| formula | case | theory | remark | E_def(sheet) [eV] |
|---|---|---|---|---|
| one Fe atom on free-standing pristine monolayer InSe | at the transition state for passing through | r2SCAN+rVV10 | - | 1.65 |
| one iridium atom on an unsupported 1H-MoS2 monolayer with two neighbouring sulfur vacancies on the upper side | at the transition state for passing through | r2SCAN+rVV10 | the highest hop lies on one face, not in the crossing | 0.18 |